Calculations on a surface Ti atom (bonded to 8 Si, and to O of the adsorbate; level with the adsorbate-free surface's top heavy atom) beside intact adsorbed MeOH on clean C54-TiSi$_2$(001) (coverage = 0.64/nm2) with PBEsol ΔSCF on r2SCAN+rVV10 geometries (remark: its lab check passed, but had no case like this; the thin slab distorts; the surface is metastable, as it has a lower form; its calibration, in a metal, may not carry over) yield a BE(Ti 2p3/2) relative to the Fermi edge with single-line experimental calibration of 453.98 eV.
Calculations on Ta at a (10-11)[1-210] STGB in hcp Ru (dopant on Ru site, 1.52 dopant atoms/nm²) with r2SCAN + Landauer transport (remark: this method missed its lab check on pure metals' clean boundaries; may not be converged) yield a solute-induced increase in specific grain boundary resistance of 0.074 fΩ m², an AR of 0.358 fΩ m², an average electron reflection coefficient of 36.8 % and a Landauer–Büttiker conductance per unit area of 1.027 ×10¹⁵ S/m².